KTaO3 perovskite (stress-free, space group Pm-3m, pseudocubic axes a ≤ b ≤ c) was studied in DFT (PBEsol), where its lattice parameter a equals 3.987 Å, its unit-cell edge length b equals 3.987 Å, its c-axis lattice constant equals 3.987 Å and its V_f.u. equals 63.36 Å^3.
The etch step (*O)3Zr(OH) + HCl(g) → (*O)3ZrCl + H2O(g) (HCl replacing OH; Zr in place of the reacting Si atom) on α-cristobalite SiO2(101) with 4.9 single silanols per nm² (1.63 nm² cell) was studied in r²SCAN+rVV10 (remark: the saddle covers only a later part of the step; the saddle may be that of another motion; so low a frequency is only rough), where its TS imag. freq. (lower limit) equals 169 1/cm.
Within PBEsol on HSE06 geometries, a N vacancy in β-trisilicon tetranitride (P63/m) (charge -2, spin 1/2, on the N site with 3 Si at a mean 1.74 Å, about Cs symmetry, nucleus: Si with 4 N at 1.71 to 1.75 Å, 5.19 Å from the atom with the most spin, mean of 2 alike) is found to have a site spin magnetisation (Voronoi-cell integration) of 0.016 electrons.
a two-atom system of uncharged Sb and Pt in free space (lowest-energy state found, classical scattering from the repulsive branch, as a function of c.m. collision energy) was studied in scalar-relativistic Hartree-Fock (remark: not checked against measurements), where its σ_m at 100 eV equals 5.77 Å², its σ_m at 300 eV equals 3.82 Å², its σ_m at 1000 eV equals 2.20 Å² and its σ_m at 3000 eV equals 1.24 Å².